First-principles data

wurtzite GaN containing 33.3 at.% lutetium relative to total cations ((0001) film, 0% epitaxial strain, one Ga32Lu16N48 SQS supercell, single-domain state) was studied in LDA (remark: not checked against measurements), where its piezoelectric tensor element e33 equals 1.79 C/m², its piezoelectric tensor element e31 equals -0.59 C/m², its piezoelectric tensor element e15 equals -0.30 C/m² and its e31,f equals -1.59 C/m². a peroxo defect of charge +2 arising from hole self-trapping in noncrystalline Ga-Zn oxide (Ga:Zn molar ratio 1:1) (within a few Å of an O atom contributing to the VBM, initially threefold coordinated by Zn (1.84, 1.85, 1.94 Å), electron chemical potential at the CBM, perfect film as reference) was studied in r²SCAN (remark: a learned potential made the glass; not checked against measurements, and a related check on crystals missed; one site in one model; the holes would rather be in the valence band), where its formation energy at charge +2 equals 4.36 eV.